formula  space group  case  method  magnetization M [Bohr magnetons per atom]
Ti2Ag3  I4/mmm  at 5 gigapascals  HSEsol  0.44
Fe4PdPtB4  P4/m  alternating spin-up and spin-down (001) planes  DFT-r2SCAN  0.00
TiFe2AlO6  P4/mmm  -  DFT-r2SCAN  0.77
C8H20AsLiO4  C2/c  at 9 GPa  r2SCAN+rVV10  0.06